## Tl2ClI (space group Amm2)
vdW-DF-cx results
harmonic mean of the directional hole effective masses: 0.369 m_e